At the LAK level, HfPtP2Cl2 (P2/m) shows a D(E) averaged from about 0.2 eV below to about 0.2 eV above E_F of 0.221 states/eV per atom.
According to PBEsol, AlB3N2Sb2 (Cm) has a D(E) averaged from about 0.2 eV below to about 0.2 eV above E_F of 0.219 states/eV per atom.
According to PBEsol, Ag2AuSn (Pmm2) (in the Ag2CuSn lattice) has a D(E) averaged from about 0.2 eV below to about 0.2 eV above E_F of 0.250 states/eV per atom.
According to LDA, SbBAs2 (P-3m1) has a D(E) averaged from about 0.2 eV below to about 0.2 eV above E_F of 0.375 states/eV per atom.
At the optB88-vdW level, a sheet of ZrSnSe4 (uniaxially strained in-plane by +2%, normal to a shortest lattice vector) shows a D(E) averaged from about 0.2 eV below to about 0.2 eV above E_F of 0.224 states/eV per atom, a strain energy of 2.045 meV per atom and a uniaxial stress as force per unit width (positive for tension) of 0.891 N/m.
According to rev-vdW-DF2, diantimony tritelluride (Immm) (P = 2 GPa) (remark: doubtful) has a D(E) averaged from about 0.2 eV below to about 0.2 eV above E_F of 0.638 states/eV per atom and an enthalpy relative to the R-3m phase of 92.85 meV per atom.
At the PBEsol level, TiCuAl2 (Imm2) (uniaxial ε_[010] = +4.5%, ε_⊥ = 0) shows a D(E) averaged from about 0.2 eV below to about 0.2 eV above E_F of 0.849 states/eV per atom, a mean Fermi velocity ⟨v_F⟩ of 3.532 10⁵ m/s, a strain energy of 19.57 meV per atom and an axial stress under uniaxial loading (tensile positive) of 9.016 GPa.
According to r2SCAN, WNbCN (R3m) has a D(E) averaged from about 0.2 eV below to about 0.2 eV above E_F of 0.333 states/eV per atom and a mean Fermi velocity ⟨v_F⟩ of 6.445 10⁵ m/s.
According to PBEsol, BaZrIn3Sn3 (P4mm) has a D(E) averaged from about 0.2 eV below to about 0.2 eV above E_F of 0.609 states/eV per atom.
At the LDA level, WHfO4 (Cmmm) (in the WTiO4 lattice) shows a D(E) averaged from about 0.2 eV below to about 0.2 eV above E_F of 0.527 states/eV per atom.
According to LDA, PbSi4C3Ge2 (R3m) (at 6 GPa) has a D(E) averaged from about 0.2 eV below to about 0.2 eV above E_F of 0.168 states/eV per atom.
At the PBEsol level, Sb3InO4S2 (Amm2) (P = 8 GPa) shows a D(E) averaged from about 0.2 eV below to about 0.2 eV above E_F of 0.060 states/eV per atom.
According to PBE, CaCdZn (Ima2) (ε_biax = -3% in the (001) plane) has a D(E) averaged from about 0.2 eV below to about 0.2 eV above E_F of 0.540 states/eV per atom and a ⟨σ_∥⟩ (tension positive) of -3.075 GPa.
At the revTPSS level, RuPd2Ni3Si3 (Amm2) shows a D(E) averaged from about 0.2 eV below to about 0.2 eV above E_F of 0.465 states/eV per atom.
According to PBE, TaPb2CGe2 (P3m1) has a D(E) averaged from about 0.2 eV below to about 0.2 eV above E_F of 0.462 states/eV per atom.
According to PBEsol, PtNi3Ge2Si2 (Pm) (-0.5% biaxial strain in the (001) plane) has a D(E) averaged from about 0.2 eV below to about 0.2 eV above E_F of 0.343 states/eV per atom.
At the optB88-vdW level, WZrS4 (P-6m2) (on the lattice of WMoS4) (remark: doubtful) shows a D(E) averaged from about 0.2 eV below to about 0.2 eV above E_F of 0.175 states/eV per atom.
According to r2SCAN, Cr4ZnSiC2 (P-6m2) has a D(E) averaged from about 0.2 eV below to about 0.2 eV above E_F of 0.587 states/eV per atom.
According to PBE, TiWN (P31m) (+2.4% biaxial strain in the (0001) plane) has a D(E) averaged from about 0.2 eV below to about 0.2 eV above E_F of 0.469 states/eV per atom, a strain energy of 20.07 meV per atom and a ⟨σ_∥⟩ (tension positive) of 10.93 GPa.
According to optB88-vdW, ordered PtS0.5Se0.5Te (P3m1) has a D(E) averaged from about 0.2 eV below to about 0.2 eV above E_F of 0.306 states/eV per atom.
According to PBE, In2O (Pn-3m) has a D(E) averaged from about 0.2 eV below to about 0.2 eV above E_F of 0.544 states/eV per atom.
At the PBEsol level, Ru5Ni3 (Pmm2) shows a D(E) averaged from about 0.2 eV below to about 0.2 eV above E_F of 1.206 states/eV per atom.
At the r2SCAN level, PdSi (Pmmn) (at 1.5 GPa) shows a D(E) averaged from about 0.2 eV below to about 0.2 eV above E_F of 0.226 states/eV per atom and a mean Fermi velocity ⟨v_F⟩ of 7.727 10⁵ m/s.
According to LDA, CrS2 (P-3m1) (-1.2% uniaxial strain along [1-100]) has a D(E) averaged from about 0.2 eV below to about 0.2 eV above E_F of 0.689 states/eV per atom, a mean Fermi velocity ⟨v_F⟩ of 2.604 10⁵ m/s, a spin polarisation near the Fermi level of 82.37 % and a largest local magnetic moment (spin contribution) of 2.148 μ_B.